r2SCAN ΔSCF on r2SCAN+rVV10 geometries predicts that a Ti atom (in Cl3Ti; bonded to 3 Cl, and to 3 O of the surface) of the adsorbed product of the step O-H* + TiCl4 → O-TiCl3* + HCl on hydroxylated MgO(111), with 13.1 bridging OH per nm² (coverage 1.09 per nm²) (remark: its lab check passed, but had no case like this; its calibration, in a metal, may not carry over; the product may have lower forms; less sure, as electrons probably drifted into a level that the hole pulls down; less sure for a transition metal in a compound) has a Ti 2p3/2 BE (vs. E_vac of the adsorbate-free surface, one-point calibration to experiment) of 460.41 eV.
HSE06 ΔSCF on r2SCAN+rVV10 geometries predicts that a surface Ti atom (bonded to 5 O, and to N of the adsorbate; 0.7 Å below the adsorbate-free surface's top heavy atom; one of 2 alike) beside intact adsorbed SiH(NMe2)3 on clean anatase TiO2(101) surface (coverage = 0.86/nm2) (remark: its lab check passed, but had no case like this; its calibration, in a metal, may not carry over; at best metastable, as a reacted form is lower; less sure, as electrons probably drifted into a level that the hole pulls down; less sure for a transition metal in a compound) has a Ti 2p3/2 BE (vs. E_vac of the adsorbate-free surface, one-point calibration to experiment) of 463.58 eV.
RPBE ΔSCF on r2SCAN+rVV10 geometries gives a surface Ti atom (bonded to 5 N, and to Cl of the adsorbate; 0.1 Å below the adsorbate-free surface's top heavy atom; one of 3 alike) beside the adsorbed product of the step ZrCl4 → ZrCl3* + Cl* on bare TiN(100) surface (coverage = 0.86/nm2) (remark: its lab check passed, but had no case like this; its calibration, in a metal, may not carry over; the product may have lower forms) an E_B(Ti 2p3/2) (E_F = 0, calibrated to one experimental line) of 454.80 eV.
PBEsol ΔSCF on r2SCAN+rVV10 geometries predicts that a Ti atom (in Cl3Ti; bonded to 3 Cl, and to P of the surface) of the adsorbed product of the step TiCl4 → TiCl3* + Cl* on bare InP(110) (coverage 0.68 per nm²) (remark: its lab check passed, but had no case like this; its calibration, in a metal, may not carry over; the product may have lower forms; less sure, as electrons probably drifted into a level that the hole pulls down; less sure for a transition metal in a compound) has a Ti 2p3/2 BE (vs. E_vac of the adsorbate-free surface, one-point calibration to experiment) of 461.06 eV.
PBEsol ΔSCF on r2SCAN geometries predicts that a Ti atom (bonded to 5 N at 2.04 to 2.33 Å, 1 O at 2.12 Å and 1 Cl at 2.48 Å; bonded to the added Cl; in the electrode's outer plane) at interstitial Cl (2.3 Å into the monoclinic ZrO2(010) from the electrode's outer plane) in a stack of TiN(001)/m-ZrO2(010)/TiN(001) stack with 5.5 extra O atoms per nm² (remark: atoms' shifts narrowly missed their lab check; one small model of the interface) has a Ti 2p3/2 core-electron binding energy (CEBE) from the Fermi level, with one-line calibration to experiment of 456.32 eV, a Ti 2p core-level shift (CLS) referenced to the mean binding energy within the electrode in the absence of the defect of 0.83 eV, a ΔE_init(Ti 2p) relative to the mean binding energy inside the electrode of the defect-free cell of 0.88 eV and a screening term of ΔBE(Ti 2p) vs. avg. BE inside the electrode without the defect of -0.05 eV.
r2SCAN ΔSCF gives a Ti atom (bonded to 5 N at 2.02 to 2.17 Å and 1 O at 2.15 Å; bonded to the added O; 4.4 Å into the electrode from the electrode's other outer plane) at O on N's site (4.4 Å into the electrode from the electrode's outer plane) in a stack of monoclinic HfO2(010) between TiN(001) electrodes with 7.5 more O per nm² (remark: atoms' shifts narrowly missed their lab check; one small model of the interface) a Ti 2p3/2 core-electron binding energy (CEBE) from the Fermi level, with one-line calibration to experiment of 455.32 eV and a Ti 2p core-level shift (CLS) referenced to the mean binding energy within the electrode in the absence of the defect of 0.17 eV.
RPBE ΔSCF on r2SCAN+rVV10 geometries predicts that a surface Ti atom (bonded to 7 Si, and to F of the adsorbate; level with the adsorbate-free surface's top heavy atom) beside reacted SF4 (split into S (on Si and Ti), 3 × F (on Ti) and F (on Si and Ti)) on bare C54-TiSi2(001) (coverage 0.64 per nm²) (remark: its lab check passed, but had no case like this; the thin slab distorts; the surface is metastable, as it has a lower form; its calibration, in a metal, may not carry over; other products may be lower) has an E_B(Ti 2p3/2) (E_F = 0, calibrated to one experimental line) of 453.88 eV.
PBEsol ΔSCF on r2SCAN+rVV10 geometries gives a Ti atom (in C9H21O3Ti; bonded to 3 O, and to Si of the surface) of the adsorbed product of the step Si-H* + Ti(OiPr)4 → Si-Ti(OiPr)3* + iPrOH on Si0.5Ge0.5(100)-(2×1) slab whose dimer atoms each carry one H (coverage = 0.82/nm2) (remark: its lab check passed, but had no case like this; one random arrangement of the alloy; its calibration, in a metal, may not carry over; the product may have lower forms; less sure, as electrons probably drifted into a level that the hole pulls down; less sure for a transition metal in a compound) a Ti 2p3/2 BE (vs. E_vac of the adsorbate-free surface, one-point calibration to experiment) of 460.74 eV.
PBEsol ΔSCF on r2SCAN geometries gives a Ti atom (bonded to 1 N at 2.08 Å, 1 O at 2.47 Å and 4 Al at 2.73 to 3.03 Å; bonded to the added N; in the electrode's outer plane) at N on C's site (2.1 Å into the electrode from the electrode's outer plane) in a stack of monoclinic HfO2(001) between Ti3AlC(001) electrodes (remark: atoms' shifts narrowly missed their lab check; one small model of the interface; the stack's own moments are left out) a Ti 2p3/2 core-electron binding energy (CEBE) from the Fermi level, with one-line calibration to experiment of 454.78 eV, a Ti 2p core-level shift (CLS) referenced to the mean binding energy within the electrode in the absence of the defect of 0.20 eV, a ΔE_init(Ti 2p) relative to the mean binding energy inside the electrode of the defect-free cell of 0.48 eV and a screening term of ΔBE(Ti 2p) vs. avg. BE inside the electrode without the defect of -0.28 eV.
r2SCAN ΔSCF predicts that a Ti atom (bonded to 3 N at 2.05 to 2.09 Å and 3 O at 2.13 to 2.18 Å; bonded to the added O; in the electrode's outer plane that the polarization points towards) at interstitial O (1.2 Å outside the electrode's outer plane that the polarization points towards) in a stack of TiN(111)/orthorhombic Hf0.5Zr0.5O2/TiN(111) stack with 5.6 additional O atoms per nm² (remark: atoms' shifts narrowly missed their lab check; one small model of the interface; the oxide has a head-to-head domain wall; includes a wider rearrangement of the stack; atoms move off their sites) has a Ti 2p3/2 core-electron binding energy (CEBE) from the Fermi level, with one-line calibration to experiment of 454.89 eV and a Ti 2p core-level shift (CLS) referenced to the mean binding energy within the electrode in the absence of the defect of -0.26 eV.
RPBE ΔSCF on r2SCAN+rVV10 geometries gives a surface Ti atom (bonded to 9 Ti, and to C of the adsorbate; level with the adsorbate-free surface's top heavy atom) beside reacted SiMe3(NMe2) (split into C5H14NSi (on Ti) and H (on Ti)) on pristine Ti(0001) (coverage = 0.84/nm2) (remark: its lab check passed, but had no case like this; other products may be lower) an E_B(Ti 2p3/2) (E_F = 0, calibrated to one experimental line) of 453.69 eV and a Ti 2p3/2 binding energy shift relative to the substrate peak of -0.05 eV.
r2SCAN ΔSCF on r2SCAN+rVV10 geometries predicts that a Ti atom (bonded to 4 O, and to O of the surface) of intact adsorbed Ti(OMe)4 on hydroxylated α-Al2O3(0001) surface with 15.3 bridging OH groups per nm² (coverage = 0.73/nm2) (remark: its lab check passed, but had no case like this; its calibration, in a metal, may not carry over; less sure, as electrons probably drifted into a level that the hole pulls down; less sure for a transition metal in a compound) has a Ti 2p3/2 BE (vs. E_vac of the adsorbate-free surface, one-point calibration to experiment) of 462.10 eV.
LAK ΔSCF on r2SCAN geometries predicts that an added Ti atom (bonded to 4 O at 1.87 to 2.00 Å and 2 Mo at 3.02 to 3.37 Å; 2.3 Å into the amorphous Al2O3 from the electrode's outer plane) at Ti on Al's site (2.3 Å into the amorphous Al2O3 from the electrode's outer plane) in a stack of amorphous Al2O3 between Mo(110) electrodes with 6.2 more O per nm² (remark: atoms' shifts narrowly missed their lab check; one small model of the interface; the stack has a lower, rebuilt form; includes a wider rearrangement of the stack; atoms move off their sites; a final state screened by an electron from the metal, up to 1 eV under the poorly screened one; the oxide's binding energies are probably too high) has a Ti 2p3/2 core-electron binding energy (CEBE) from the Fermi level, with one-line calibration to experiment of 455.69 eV.
PBEsol ΔSCF on r2SCAN+rVV10 geometries gives a Ti atom (in I3Ti; bonded to 3 I, and to 2 O of the surface) of reacted TiI4 (split into I3Ti (on Hf and O) and I (on Hf)) on bare monoclinic HfO2(-111) (coverage 0.76 per nm²) (remark: its lab check passed, but had no case like this; its calibration, in a metal, may not carry over; other products may be lower; less sure, as electrons probably drifted into a level that the hole pulls down; less sure for a transition metal in a compound) a Ti 2p3/2 BE (vs. E_vac of the adsorbate-free surface, one-point calibration to experiment) of 461.96 eV.
r2SCAN ΔSCF on r2SCAN+rVV10 geometries predicts that a Ti atom (bonded to 4 Br, and to O and 2 Ru of the surface) of intact adsorbed TiBr4 on Ru(0001)-p(2×2)-O (θ = 1/4, hcp sites) (coverage = 0.99/nm2) (remark: its lab check passed, but had no case like this; partly dissociated, with a bond stretched by over 18%; its calibration, in a metal, may not carry over; at best metastable, as a reacted form is lower; a bond of the surface opens; less sure for a transition metal in a compound) has an E_B(Ti 2p3/2) (E_F = 0, calibrated to one experimental line) of 455.30 eV.